{"formula": "trigonal CsRb3K2Bi2", "sg": "P3m1", "case": "neutral Cs_K center (next to 3 Bi, 3 Cs and 3 Rb), 32-atom supercell", "xc": "hybrid DFT (HSE06)", "calculated width of the largest electronic gap close to E_F [eV]": 0.337, "calculated E_LUMO − E_HOMO [eV]": 0.337}
{"formula": "hexagonal YCu3Al2", "sg": "P6/mmm", "case": "neutral Cu_Al center, supercell size: 36 atoms, reference: pure elements", "xc": "DFT (LDA)", "remark": "doubtful: it includes the strain energy of another functional's geometry", "E_form [eV]": 0.76}
{"formula": "orthorhombic ZnP2 (zinc diphosphide)", "sg": "Pna2_1", "xc": "DFT (PBEsol)", "formation enthalpy [eV per atom]": -0.25, "lab value": "ZnP2 (tetragonal, P41212): formation enthalpy -101.7 kJ/mol (298 K)"}
{"formula": "tetragonal Co5Ga4Al(101) surface", "sg": "P4/mmm", "case": "film thickness 8.3 Å", "xc": "DFT (PBEsol)", "E_surf [J/m^2]": 2.61}
{"formula": "Cu3Au-type Pt3Sn(111) surface", "case": "film thickness 11.6 Å", "xc": "DFT (r2SCAN)", "average nearest-neighbor distance ⟨d_NN⟩ [angstrom]": 2.801, "height difference between the highest and lowest nuclei in the film [angstrom]": 9.656, "shortest interatomic distance [angstrom]": 2.758}
{"formula": "Heusler Co2MnGa", "sg": "Fm-3m", "case": "As_Mn center, 25% As doping", "xc": "DFT (PBEsol)", "electronic density of states near the Fermi level (within about 0.4 eV) [states/eV per atom]": 0.633, "spin polarization P close to the Fermi level [%]": 51.11, "total magnetization of the cell [μ_B]": 14.36, "largest atomic spin magnetic moment [μ_B]": 2.882}
{"formula": "trigonal Sc3AgZn8", "sg": "P3m1", "xc": "HSE03", "electronic density of states near the Fermi level (within about 0.4 eV) [states/eV per atom]": 0.465}
{"formula": "tetragonal CoPt4Ni4(100) surface", "sg": "I4/mmm", "case": "film thickness 7.9 Å", "xc": "hybrid DFT (HSE06)", "remark": "doubtful: it includes the strain energy of another functional's geometry", "E_surf [J/m^2]": 1.88}
{"formula": "orthorhombic SrCuInS3", "sg": "Cmcm", "case": "As_S center (6-fold site), site fraction 1/18", "xc": "DFT (r2SCAN)", "remark": "doubtful", "total magnetization of the cell [μ_B]": 0.999}
{"formula": "full-Heusler HfNi2Sn", "sg": "Fm-3m", "xc": "r2SCAN+rVV10", "calculated band-gap energy [eV]": 0.00, "lab value": "band gap 0 eV (Heusler, a metal, no gap)"}
{"formula": "Hf3Ta4C7", "sg": "R-3m", "xc": "MACE-MPA-0 (machine-learned potential)", "formation enthalpy [eV per atom]": -0.82}
{"formula": "tetragonal BaSrTe2(110) surface", "sg": "P4/mmm", "case": "film thickness 17.0 Å", "xc": "MS0", "electron affinity (EA) [eV]": 2.29}
{"formula": "orthorhombic CdSnHg2Se4", "sg": "Pmn2_1", "xc": "r2SCAN+SOC", "calculated band-gap energy [eV]": 0.92}
{"formula": "cubic Sr2MgAg", "sg": "Fm-3m", "case": "La_Sr center, site fraction 1/16", "xc": "rMS-RPBEl", "substitution energy [eV]": -0.17}
{"formula": "L12 NbRu3", "sg": "Pm-3m", "case": "Cr substituting for Nb, 1 in 8", "xc": "DFT (r2SCAN)", "unit-cell parameter a [angstrom]": 3.857, "mean dopant-site bond length (CN = 12) [angstrom]": 2.648, "volumetric strain based on volume per atom [%]": -1.113}
{"formula": "orthorhombic Ca2SiTe4", "sg": "Cmmm", "xc": "hybrid DFT (HSE06)", "electronic density of states near the Fermi level (within about 0.4 eV) [states/eV per atom]": 0.119}
{"formula": "monoclinic VFe5S8", "sg": "Pm", "xc": "SCAN+rVV10", "remark": "doubtful: it includes the strain energy of another functional's geometry", "formation enthalpy [eV per atom]": -0.49}
{"formula": "rhombohedral Y5CN4(11-20) surface", "sg": "R-3m", "case": "film thickness 3.4 Å", "xc": "hybrid DFT (HSE06)", "remark": "doubtful: it includes the strain energy of another functional's geometry", "E_surf [J/m^2]": 1.69}
{"formula": "tetragonal Sr2Mg4Sn3Bi", "sg": "P-4m2", "xc": "HSEsol", "electronic density of states near the Fermi level (within about 0.4 eV) [states/eV per atom]": 0.127}
{"formula": "rhombohedral FrCrSe2(11-20) surface", "sg": "R3m", "case": "film thickness 3.9 Å", "xc": "revTPSS", "remark": "doubtful: it includes the strain energy of another functional's geometry", "E_surf [J/m^2]": 0.17}
{"formula": "trigonal RhCoCu2Al6", "sg": "P3m1", "case": "Fe_Al center (next to 6 Al, 1 Co, 1 Cu and 3 Rh), site fraction 1/18", "xc": "DFT (PBEsol)", "unit-cell parameter a [angstrom]": 4.066, "c lattice constant [angstrom]": 10.01, "mean dopant-site bond length (CN = 11) [angstrom]": 2.701, "volumetric strain based on volume per atom [%]": -0.425}
{"formula": "monoclinic Y2MnNiO6", "sg": "C2/m", "case": "neutral V_Y center, 40-atom supercell", "xc": "DFT (PBEsol)", "total magnetization of the cell [μ_B]": 17, "largest atomic spin magnetic moment [μ_B]": 2.625}
{"formula": "trigonal PdSnF6", "sg": "P-31c", "case": "Cr_Pd center, site fraction 1/6", "xc": "r2SCAN+rVV10", "substitution energy [eV]": -11.57}
{"formula": "CaY2Cu6", "sg": "P6/mmm", "xc": "hybrid DFT (HSE06)", "remark": "doubtful: it includes the strain energy of another functional's geometry", "formation enthalpy [eV per atom]": -0.17}